First-principles data

r²SCAN-D4//ωB97X-D3(BJ) predicts that Br⁺ fragment ion production via e⁻ + SbHBr → SbH + Br⁺ + 2e⁻ in the gas phase (remark: not checked against measurements) has a 0 K thermochemical limit for the reaction of 14.51 eV. B2GP-PLYP-D3(BJ)//ωB97X-D3(BJ) gives the gas-phase dissociative electron attachment e⁻ + IrCp(CO)(PF3) → Ir(CO)(PF3)⁻ + Cp (remark: not checked against measurements) a 0 K thermochemical limit for the reaction of 2.09 eV. ωB97M-V//ωB97X-D3(BJ) predicts that the gas-phase dissociative electron attachment e⁻ + SiH(CF3) → Si(CF3)⁻ + H (remark: not checked against measurements) has a 0 K thermochemical limit for the reaction of 1.54 eV. ωB97M-V//ωB97X-D3(BJ) predicts that the gas-phase dissociative electron attachment e⁻ + Ge(OH)(Me-amd) → Ge(OH)⁻ + Me-amd (Me-amd: N,N'-dimethylacetamidinato) (remark: not checked against measurements) has a 0 K thermochemical limit for the reaction of 3.10 eV. PBE0-D3(BJ)//ωB97X-D3(BJ) predicts that Cl⁺ fragment ion production via e⁻ + BCl(NH2)2 → B(NH2)2 + Cl⁺ + 2e⁻ in the gas phase (remark: not checked against measurements) has a 0 K thermochemical limit for the reaction of 18.19 eV. r²SCAN-D4//ωB97X-D3(BJ) predicts that the gas-phase dissociative ionization e⁻ + MoCl4(OMe) → MoCl4 + OCH3⁺ (rearranged) + 2 e⁻ (remark: not checked against measurements) has a 0 K thermochemical limit for the reaction of 9.71 eV. B2GP-PLYP-D3(BJ)//ωB97X-D3(BJ) gives I⁺ fragment ion production via e⁻ + AlOI → AlO + I⁺ + 2e⁻ in the gas phase (remark: not checked against measurements) a 0 K thermochemical limit for the reaction of 13.44 eV. r²SCAN-D4//ωB97X-D3(BJ) predicts that the gas-phase ion-pair formation e⁻ + AlF3(NHMe2) → AlF2(NHMe2)⁺ + F⁻ + e⁻ (remark: not checked against measurements) has a 0 K thermochemical limit for the reaction of 9.87 eV. CCSD(T)//ωB97X-D3(BJ) predicts that the gas-phase dissociative ionization e⁻ + CoHF2 → CoHF⁺ + F + 2 e⁻ (remark: not checked against measurements; spin-contaminated) has a 0 K thermochemical limit for the reaction of 14.19 eV. B2GP-PLYP-D3(BJ)//ωB97X-D3(BJ) gives the gas-phase reaction e + W(CO)4(OH2) → CO⁺ + W(CO)3(OH2) + 2e (remark: not checked against measurements) a 0 K thermochemical limit for the reaction of 15.98 eV. ωB97M-V//ωB97X-D3(BJ) predicts that the gas-phase ion-pair dissociation e⁻ + SiOI → SiI⁺ + O⁻ + e⁻ (remark: not checked against measurements) has a 0 K thermochemical limit for the reaction of 11.23 eV. r²SCAN-D4//ωB97X-D3(BJ) gives the gas-phase dissociative electron attachment e⁻ + RuMeF → RuF + CH3⁻ (remark: not checked against measurements) a 0 K thermochemical limit for the reaction of 2.68 eV. PBE0-D3(BJ)//ωB97X-D3(BJ) predicts that dissociative electron capture by gaseous MnI(CO)3 to give Mn(CO)3⁻ and atomic iodine (remark: not checked against measurements; the double hybrid and the other functionals disagree; a ground state's spin is unsure) has a 0 K thermochemical limit for the reaction of 1.36 eV. CCSD(T)//ωB97X-D3(BJ) predicts that the gas-phase electron-impact dissociative ionization e + CuHF → CuF⁺ + H + 2e (remark: not checked against measurements) has a 0 K thermochemical limit for the reaction of 12.35 eV. PBE0-D3(BJ)//ωB97X-D3(BJ) gives the gas-phase dissociative ionization e⁻ + SeEtCl → SeCl + C2H5⁺ + 2 e⁻ (remark: not checked against measurements) a 0 K thermochemical limit for the reaction of 10.71 eV. ωB97M-V//ωB97X-D3(BJ) gives the gas-phase dissociative electron attachment e⁻ + CF3CH2CHF2 → CF3CH2CHF⁻ + F (parent molecule: 1,1,1,3,3-pentafluoropropane) (remark: not checked against measurements) a 0 K thermochemical limit for the reaction of 4.31 eV. PBE0-D3(BJ)//ωB97X-D3(BJ) gives the gas-phase ion-pair formation e⁻ + Co(MeCp)(CO) → Co(MeCp)⁻ + CO⁺ + e⁻ (remark: not checked against measurements) a 0 K thermochemical limit for the reaction of 15.37 eV. ωB97M-V//ωB97X-D3(BJ) gives the gas-phase dissociative ionization e⁻ + InMe(nBu) → InMe + nBu⁺ (rearranged) + 2 e⁻ (remark: not checked against measurements) a 0 K thermochemical limit for the reaction of 7.88 eV. PBE0-D3(BJ)//ωB97X-D3(BJ) gives the gas-phase electron-impact dissociative ionization e + InCl2(OCH2CF3) → InCl(OCH2CF3)⁺ + Cl + 2e (remark: not checked against measurements) a 0 K thermochemical limit for the reaction of 11.39 eV. PBE0-D3(BJ)//ωB97X-D3(BJ) gives the gas-phase reaction e + HOCH2CH2OH → OH⁺ + CH2CH2OH + 2e (parent molecule: ethylene glycol) a 0 K thermochemical limit for the reaction of 16.88 eV. PBE0-D3(BJ)//ωB97X-D3(BJ) gives the process e⁻ + Rh(CO)(PH3) → Rh(CO)⁻ + PH3 (DEA, gas phase) (remark: not checked against measurements) a 0 K thermochemical limit for the reaction of 0.29 eV. B2GP-PLYP-D3(BJ)//ωB97X-D3(BJ) gives the process e⁻ + Ru(CO)(NH3) → Ru(CO)⁻ + NH3 (DEA, gas phase) (remark: not checked against measurements; spin-contaminated) a 0 K thermochemical limit for the reaction of 0.21 eV. ωB97M-V//ωB97X-D3(BJ) gives the gas-phase dissociative electron attachment e⁻ + Ti(SiH3)(OMe)3 → Ti(SiH3)(OMe)2⁻ + OCH3 (remark: not checked against measurements) a 0 K thermochemical limit for the reaction of 3.26 eV. r²SCAN-D4//ωB97X-D3(BJ) gives the gas-phase dissociative electron attachment e⁻ + AlMe(OH)2 → AlMe(OH) + OH⁻ (remark: not checked against measurements) a 0 K thermochemical limit for the reaction of 3.72 eV.